Simulation summary

Mg in place of one Si atom 4.1 Å below the Si-terminated NbSi2(10-12) surface was studied in RPBE on rescaled rev-vdW-DF2 geometries (remark: the same calculation in rev-vdW-DF2 missed its lab check on pure metals), where its E_sub (Mg replacing Si, solid Mg and Si as references) equals 1.62 eV.